DFT results

DD-r2SCAN run on diamond-cubic Ge (Fd-3m), Al on Ge's site next to S on Ge's site, net spin 0 μB at charge +1 and 1 μB at charge 0 (remark: depends on the cell's size; such barriers missed their lab check, and real ones can be far lower) finished: ΔE_b for e⁻ capture (Marcus), initial charge state +1 = 0.32 eV, classical barrier for hole capture at charge state 0 (configuration-coordinate diagram) = 0.66 eV, Marcus barrier for hole capture in charge state 0 = 1.06 eV
DFT-r2SCAN run on InGaZnO4 (R3m) with P on 11.1% of the Ga sites (1.4×10²¹ cm⁻³), crystal with Ga and Zn in separate layers, periodic array of neutral dopants, at the undoped r2SCAN lattice, site symmetry m, no spin-orbit coupling (remark: the same calculation in HSE06 missed its lab check; another form is close in energy, and other methods may prefer it) finished: computed carrier-induced bandgap shift at matched electron density (undoped host, uniform neutralising background) = -0.001 eV, blue shift of the absorption edge of the undoped host at the same electron concentration in jellium = 1.893 eV, optical mass m_opt with the donors replaced by host atoms and jellium at the same free-electron count = 0.633 m_0, Drude plasma frequency of the pristine host with the same electron concentration and a uniform compensating background = 2.44 eV